Compound & Symmetry & Method & Result \\
\hline
tetragonal LuNi2B2C & No. 139 & r2SCAN meta-GGA & electrons per atom (filled shells, Lu 5d) 2.0; band centre from the Fermi level (filled shells, Lu 5d) -4.52 eV; electrons per atom (filled shells, Lu 4f) 14; band centre from the Fermi level (filled shells, Lu 4f) -4.94 eV; electrons per atom (filled shells, Ni 3d) 8.7; band centre from the Fermi level (filled shells, Ni 3d) -2.70 eV \\
orthorhombic YbCoC2 & No. 38 & r2SCAN meta-GGA & elastic constant (C11) 179 GPa; elastic constant (C12) 57.8 GPa; elastic constant (C13) 85.3 GPa; elastic constant (C22) 416 GPa; elastic constant (C23) 148 GPa; elastic constant (C33) 331 GPa \\
hexagonal Ni7Pd & No. 187 & r2SCAN meta-GGA & bulk modulus 205 GPa \\
orthorhombic Am3Si4 & No. 71 & r2SCAN meta-GGA & formation energy -0.61 eV per atom \\
Zr3NiIr2Zn2Ga & Amm2 & r2SCAN meta-GGA & electrons per atom (filled shells, Zr 4d) 3.2; band centre from the Fermi level (filled shells, Zr 4d) -2.61 eV; electrons per atom (filled shells, Ni 3d) 8.9; band centre from the Fermi level (filled shells, Ni 3d) -1.83 eV; electrons per atom (filled shells, Ir 5d) 8.0; band centre from the Fermi level (filled shells, Ir 5d) -3.16 eV \\
tetragonal La5Mg4In & No. 123 & r2SCAN meta-GGA & shear modulus 19.3 GPa; Young's modulus 49.0 GPa; Poisson ratio 0.27; density 4.78 g/cm³; hydrostatic bulk modulus 35.2 GPa; universal anisotropy index 3.8 \\
tetragonal Ti6Ga2N & No. 139 & r2SCAN meta-GGA & formation energy -0.74 eV per atom \\
rhombohedral Hf2InP & No. 166 & r2SCAN meta-GGA & electrons per atom (filled shells, Hf 5d) 3.2; band centre from the Fermi level (filled shells, Hf 5d) -3.00 eV; electrons per atom (filled shells, In 5s) 1.2; band centre from the Fermi level (filled shells, In 5s) -5.88 eV; electrons per atom (filled shells, In 5p) 2.2; band centre from the Fermi level (filled shells, In 5p) -2.74 eV \\